DFT results

At the r²SCAN ΔSCF on r²SCAN+rVV10 geometries level, an F atom (in C5HF6O2, which has no bond to the surface; bonded to C; one of 6 alike) of reacted hexafluoroacetylacetone (enol) (split into C5HF6O2 (with no bond to the surface) and H (on O)) on hydroxylated α-Al2O3(0001), with 15.3 bridging OH per nm² (coverage 0.73 per nm²) (remark: its lab check passed, but had no case like this; other products may be lower) shows a binding energy E_b of the fluorine 1s level with respect to the vacuum level of the surface without adsorbates (calibrated to one measured line) of 692.51 eV.
According to r²SCAN ΔSCF on r²SCAN+rVV10 geometries, an F atom (in CF2; bonded to C; one of 2 alike) of reacted CF2 (inserted into a surface Si-O bond) on OH-terminated amorphous SiO2 (4.1 OH nm⁻²) (adsorption density 0.69 nm⁻²) (remark: its lab check passed, but had no case like this; one small patch, and a learned potential made the glass; the surface is metastable, as it has a lower form; other products may be lower) has a binding energy E_b of the fluorine 1s level with respect to the vacuum level of the surface without adsorbates (calibrated to one measured line) of 692.31 eV.